Simulation summary

With rev-vdW-DF2, we obtain for WMoAs2Br2 (space group P3m1) a ΔE$_f$ of -0.20 eV atom⁻¹.